Simulation summary

r2SCAN+rVV10, averaged at 300 K predicts that SrTeO4 (Pbcn) has an average hole effective mass of 3.45 m_0.

RPBE gives Pd5Sr (P6/mmm) (remark: +1.09 eV on another face) a RPBE adsorption energy of C relative to that of O of 1.765 eV.

r²SCAN gives the Cu2ThP2(0001) surface (P-3m1) an E_surf of 0.65 J m⁻².

r²SCAN gives Zn3Fe5 (Cmmm) a ρ_calc of 7.94 g/cm³, a signed distance to the hull of all other phases (positive above) of 18 meV per atom, an E_coh of 3.47 eV/atom and an electronic DOS g(E_F) of 0.44 per eV per atom.

GGA-PBEsol predicts that HfZr5N5 (C2/m) has a heat of formation of -1.79 eV/atom.

r2SCANh predicts that ZrSi26C27 (F-43m) has a computed E_gap of 2.35 eV.

r2SCAN+rVV10 predicts that Sr3CuAu2 (Cmcm) has a weighted surface energy of the Wulff shape of 0.68 J m⁻², a Wulff area ratio A_{hkl}/A_total for the dominant form of 41 %, a flatness of the minimum-surface-energy crystal shape of 1.224, an elongation of the Wulff shape of 1, a Wulff shape sphericity Ψ of 0.92 and an energy of formation of a 5 nm nanocrystal of -0.374 eV/atom.

the study of a defect (r2SCAN+rVV10, against HSE06's band edges) gives oxygen-site nitrogen (N_O) in Al2Sr2O5 (Ima2) a defect formation energy at mid-gap under the most favorable growth conditions of 1.66 eV.

r2SCAN+rVV10 predicts that ZnK2F4 (I4/mmm) has a ρ_calc of 3.47 g/cm³, a signed distance to the hull of all other phases (positive above) of -3 meV per atom and an E_coh of 3.92 eV/atom.

the study of a defect (r2SCAN, against HSE06's band edges, with one trapped carrier's self-interaction removed) gives copper at an interstitial site (Cu_i) in GeS2 (I-42d) a defect formation energy at mid-gap under the most favorable growth conditions of 0.49 eV and an energy to form the interstitial from its elemental reservoir at a mid-gap Fermi level of 0.12 eV.

r2SCAN+rVV10 predicts that the (100) surface of MgTi3N4 (I4/mmm) has a work function of 2.78 eV.

r2SCAN+rVV10 predicts that Hf3B3C (Cmcm) has a heat of formation of -1.01 eV/atom.

HSE06+D3 predicts that chalcopyrite AlAgTe2 has a heat of formation of -0.39 eV/atom.

r²SCAN predicts that ThLa4N4 (R-3m) has a heat of formation of -1.45 eV/atom.

rev-vdW-DF2 gives rhombohedral Bi2Te3 a heat of formation of -0.22 eV/atom. In experiments on it, the formation enthalpy is -79 kJ/mol (trigonal).

r²SCAN predicts that the VNb2C2(101) surface (C2/m) has a work function of 3.60 eV.